First-principles data

Compound  Case  Functional  Remark  Length of the O-O bond [angstrom]  Highest local vibrational mode frequency of the defect (harmonic, frozen host) [cm^-1]  Bader charge averaged over those O atoms [e]
O2 interstitial in amorphous InGaZnO4 with a low mass density of 5.24 g cm⁻³  charge 0, as a triplet O2 molecule, with O bonded to no metal, and O bonded to Zn at 2.40 Å  r2SCAN meta-GGA  a learned potential made the glass  1.213  1530  -0.04